Calculated properties

compound & symmetry & system & functional & remark & result \\
\hline
TaIr2 & Cmcm & - & LDA (VWN)+SOC & - & electronic density of states near the Fermi level (within about 0.2 eV) 0.736 states/eV per atom \\
LaPdSiN & P4/nmm, tetragonal & - & PBEsol & - & electronic density of states near the Fermi level (within about 0.2 eV) 0.385 states/eV per atom; VRH shear modulus G 62.75 GPa; VRH-averaged elastic modulus E 164.5 GPa; C11 183.7 GPa; C12 113.1 GPa; C13 110.4 GPa \\
InGaSTe2 & Cc, monoclinic & -1.5% isotropic strain within the (001) plane & PBEsol & doubtful & mean clamped-ion dielectric constant 9.284; directionally averaged long-wavelength refractive index 3.047 \\
Li2SiSe3 & Cc, monoclinic & using the Li2SiS3 cell parameters & r2SCAN & - & wavenumber of the lowest-lying optical phonon at the Brillouin zone centre (negative if imaginary) 51.90 1/cm; mean clamped-ion dielectric constant 5.134; directionally averaged long-wavelength refractive index 2.266 \\